According to r2SCAN+rVV10, YNiTiS5 [Pbam] has a largest atomic moment of 0.59 μB, a magnetisation of 0.00 T, a size of the spin polarisation at Fermi level of 0.00 % and a lead of parallel spins over the best other order of -56 meV per magnetic atom.